Computed values

La2Co2SiGeP2 (P21/m) (no spin) was studied in GGA-PBEsol, where its lattice constant a equals 8.078 Å, its lattice constant b equals 4.037 Å, its lattice constant c equals 9.105 Å, its density equals 6.244 g/cm³ and its mean distance to the nearest neighbour equals 2.441 Å. Within HSE, monoclinic W₂AlInS₈ (Cm, no. 8) is found to have a lattice constant a of 11.38 Å, a lattice constant b of 6.873 Å, a lattice constant c of 6.258 Å, a density of 5.256 g/cm³ and a mean distance to the nearest neighbour of 2.338 Å. MgZnPt6 (Fm-3m) (-2.4% biaxial strain in the (111) plane) was studied in r²SCAN, where its lattice constant a equals 7.751 Å, its density equals 18.00 g/cm³, its mean distance to the nearest neighbour equals 2.699 Å, its shortest distance from Mg to its first shell of neighbours equals 2.699 Å, its longest distance from Mg to its first shell of neighbours equals 2.781 Å and its strain normal to the (111) plane equals 1.979 %. orthorhombic F (Cmce, no. 64) (at 4 GPa) was studied in HSE06+D3, where its lattice constant a equals 4.691 Å, its lattice constant b equals 3.186 Å, its lattice constant c equals 6.352 Å, its density equals 2.659 g/cm³, its mean distance to the nearest neighbour equals 1.387 Å and its shortest distance from F to its first shell of neighbours equals 1.387 Å. Measurements on F2 (solid) at ambient pressure find a density of 1.9 g/cm³. tetragonal NaHgPS₄ (I-4, no. 82) was studied in HSE, where its lattice constant a equals 6.377 Å, its lattice constant c equals 9.307 Å, its density equals 3.359 g/cm³ and its mean distance to the nearest neighbour equals 2.216 Å. Within r²SCAN, SrPdIn3Ga (Cm) (-1.5% uniaxial strain along [010]) is found to have a lattice constant a of 16.96 Å, a lattice constant b of 4.476 Å, a lattice constant c of 7.372 Å, a density of 7.218 g/cm³, a mean distance to the nearest neighbour of 2.820 Å and a shortest distance from Pd to its first shell of neighbours of 2.536 Å. Within r²SCAN, trigonal VPt₄Si₅ (P3m1, no. 156) (+2.4% biaxial strain in the (0001) plane) is found to have a lattice constant a of 4.027 Å, a lattice constant c of 11.85 Å, a density of 9.694 g/cm³, a mean distance to the nearest neighbour of 2.456 Å, a shortest distance from Pt to its first shell of neighbours of 2.393 Å and a longest distance from Pt to its first shell of neighbours of 2.865 Å. RuO4 (C2/c) (-1% biaxial strain in the (001) plane) was studied in r2SCAN+D3(BJ), where its lattice constant a equals 9.052 Å, its lattice constant b equals 4.264 Å, its lattice constant c equals 8.297 Å, its density equals 3.824 g/cm³, its mean distance to the nearest neighbour equals 1.688 Å and its shortest distance from O to its first shell of neighbours equals 1.688 Å. Experiment gives unstrained RuO4 (monoclinic, C2/c) a density of 3.29 g/cm³ (298 K).